Calculated properties

Calculations on a Pd(Si) center in 4H-SiC (space group P63mc) (Si(h) site, total magnetization 3 μ_B (q = -1) and 2 μ_B (q = -2)) with DD-r2SCAN (remark: from an extrapolated curve; such barriers missed their lab check, and real ones can be far lower) yield a classical capture barrier from the configuration-coordinate curves (electron capture at charge -1) of 0.24 eV.
With DD-PBE0, we obtain for interstitial O in amorphous InGaZnO4 (at a site where it rests at charge 0 as a peroxide ion, with O bonded to Ga at 1.88 Å, Zn at 1.98 Å, and O bonded to Zn at 2.02 Å, In at 2.45 Å, Fermi level at the conduction band minimum, against ½O2) (remark: a learned potential made the glass; not checked against measurements, and a related check on crystals missed; one site in one model; includes a lasting rearrangement of the glass) a formation energy (charge -2) of -2.26 eV.
With r2SCAN+rVV10, we obtain for the reaction N-H* + SiH3(NiPr2) → N-SiH3* + HNiPr2 (SiH3(NiPr2) = (diisopropylamino)silane) on a-Si3N4 with 4.3 NH2/nm² and 4.3 NH/nm² (supercell area of 1.16 nm²) (remark: its edge-sharing tetrahedra may be unusually reactive; one patch of a glass that a learned potential made; the slab has a lower form) a length of the new Si-N bond in the product of 1.70 Å.
Calculations on the gas-phase ion-pair formation e⁻ + dmamp → (CH3)2NCH2C(O)CH3⁺ + CH3⁻ + e⁻ (parent molecule: 1-dimethylamino-2-methyl-2-propoxyl radical) with PBE0-D3(BJ)//ωB97X-D3(BJ) (remark: not checked against measurements) yield a thermochemical threshold energy at 0 K of 7.84 eV.
With rev-vdW-DF2, we obtain for N(CH3)2/RuSi(110), CsCl-type, Ru/Si-terminated surface (A = 0.97 nm²) a work function (4.1 per nm²) of 2.95 eV, a mean Bader charge per adsorbate (4.1 per nm²) of -0.67 e, a work function (5.1 per nm²) of 3.53 eV and a mean Bader charge per adsorbate (5.1 per nm²) of -0.70 e.
With HSE06 hybrid DFT, we obtain for Al on Hf's site in a stack of monoclinic HfO2(010) between Mo(110) electrodes with 5.6 more O per nm² (8.0 Å from the electrode's outer plane at interface 1, in the monoclinic HfO2, at a site bonded to 7 O, 9.4×10¹³ per cm²) (remark: one site in one model; a hybrid's energy for a metal is a doubtful reference; not checked against measurements) a formation energy at the electrode's Fermi level (against fcc Al and hcp Hf) of 2.45 eV.
Calculations on the gas-phase dissociative ionization e⁻ + AlMe2(NMe3) → AlMe(NMe3)⁺ + CH3 + 2 e⁻ with r2SCAN-D4//ωB97X-D3(BJ) (remark: not checked against measurements) yield a thermochemical threshold energy at 0 K of 8.15 eV.
With harmonic transition-state theory on RPBE//rev-vdW-DF2, we obtain for the dissociation step *P(CH3)3 → *P(CH3)2 + *CH3 on the Al-terminated (001) facet of theta-phase CuAl2 a log10 of the forward rate constant in s⁻¹ (200 °C) of -4.6, a log10 of the forward rate constant in s⁻¹ (300 °C) of -1.4, a log10 of the forward rate constant in s⁻¹ (400 °C) of 0.8, a log10 of the backward rate constant in s⁻¹ (300 °C, per site at unit coverages) of -5.2 and a log10 of the reaction probability per collision from the gas (300 °C) of -13.9.